{"formula": "NiWO4", "sg": "P2/c", "xc": "r²SCAN+U", "magnetic moment per atom [Bohr magnetons per atom]": 0.00}
{"formula": "Re₂KCs₃N₆", "sg": "Aem2", "xc": "DD-r²SCANH with spin-orbit coupling", "computed E_gap [eV]": 3.05}